{"compound": "single osmium adatom on a bare InAs(110) surface", "method": "r2SCAN+rVV10", "remark": "the adatom is metastable, as it's lower once it enters or rearranges the surface", "distance to the nearest As atom (at its lowest site) [Å]": 2.31, "height above the clean surface's outermost atom (at its lowest site) [Å]": 0.91, "Bader charge (at its lowest site) [e]": -0.29, "magnitude of its Hirshfeld spin moment (at its lowest site) [μB]": 0.00}